DFT results

crystal; case; functional; remark; C_Q (e²qQ/h) of ¹¹⁵In [MHz]; quadrupolar asymmetry
amorphous InGaZnO4 of low density (4.75 g/cm³); "In atom (neighbours O at 2.12, 2.13, 2.16, 2.22 and 2.54 Å; H at 2.03 Å; nearest metal Zn at 3.00 Å; 2.03 Å from the defect) at an O vacancy holding one H (charge +1; as H on metal; the missing O was bonded to 3 In; nearest metals In at 2.0 Å, In at 2.2 Å, In at 2.3 Å, Ga at 3.2 Å and Zn at 3.6 Å)"; LAK on r²SCAN geometries; "such values missed their lab check, which had only other elements; a learned potential made the glass"; 232; 0.35